LaZn2Al3 (P6/mmm, No. 191); r²SCAN; Al 3p orbital occupancy per atom: 2.5; occupied Al 3p band centre relative to EF: -3.59 eV
La2RhSn4 (Amm2); r²SCAN; Sn 5s orbital occupancy per atom: 1.4; occupied Sn 5s band centre relative to EF: -7.31 eV; Sn 5p orbital occupancy per atom: 2.6; occupied Sn 5p band centre relative to EF: -2.34 eV
Cs3Pm2SmTe6 (C2/m, No. 12); r2SCAN+rVV10 shifted to the HSE06 gap (remark: 4f levels left out); computed excess of the optical onset over the energy gap: 0.76 eV; direct-transition absorption onset at α = 10 × 10⁴ cm⁻¹: 2.73 eV; direct absorption coefficient at 589 nm: 0.00 per μm; theoretical maximum power conversion efficiency of a 0.5 μm thick solar cell from direct absorption: 6.7 %
NaAgPuI6 (P312, No. 149); r2SCAN+rVV10; conduction-band effective mass: 9.00 m_e